Calculated properties

r2SCAN predicts that Sc₄Ni₂In₃Si (Pmma) has a volume per atom of 19.4 Å^3/atom. r2SCAN gives ThMn₂Ge₂ (I4/mmm) a modulus of rigidity (G) of 64 GPa and an E-modulus of 158 GPa. r2SCAN gives Ba6Bi2O11 (P1) (no spin) a ρ_calc of 6.66 g/cm3 and a crystal binding energy relative to isolated atoms of 4.83 eV atom⁻¹. r²SCAN+rVV10 gives YAl3Se6 (P2/m) a formation energy of -1.11 eV atom⁻¹. r2SCAN predicts that Be₄P₂S (I4̄m2) has a volume per atom of 13.5 Å^3/atom. r2SCAN predicts that SrCr₂As₂ (P3̄m1) has a net spin moment of 0.00 μB/atom. r²SCAN+U gives Li2Mn(CO3)2(O2) (P-1) a theoretical E_g^dir of 1.00 eV. r²SCAN+U predicts that FrFe₂Cl₇ (Cm) has a formation energy of -1.31 eV atom⁻¹.